LiEuBrCl2 (space group Pnma) was studied in DFT (r2SCAN) (remark: the magnetic order is undecided), where its maximum local moment m$_{max}$ equals 6.88 Bohr magnetons, its magnetization equals 0.68 T and its FM stabilisation energy against the most favourable competing order equals 0.0 meV per magnetic atom.

In the lab, NiCrO3 (corundum, R-3c) shows a Curie-Weiss temperature of -870 K (powder, high-temperature Curie-Weiss fit, magnetic susceptibility). Within r2SCAN linear response, NiCrO$_3$ (space group P-1) is found to have a linear-response magnon bandwidth W of 143 meV, a paramagnetic Curie temperature θ$_p$ from linear-response theory of -113 K and a magnon velocity from linear response of 27.3 km/s.

LiCoP$_3$O$_9$ (space group P1) was studied in r2SCAN+U, where its theoretical E$_g$^dir equals 3.56 eV.

Within DFT (r2SCAN), the (101) face of YWC$_2$ (space group Pnma) is found to have a workfunction of 2.70 eV.